Calculated properties

1. regular Si atom (as a self-trapping site) near the interface of HfO2/SiO2 on Si(001) (model 2), 2.3 Å into the amorphous SiO2 from interface 3, the second interface of SiO2 with HfO2, at a site bonded to 4 O, Fermi level at the VBM of Si: HSE06 hybrid DFT (remark: one site in one model; not checked against measurements) formation energy for charge 0 with the neutral as-built site as zero 0.00 eV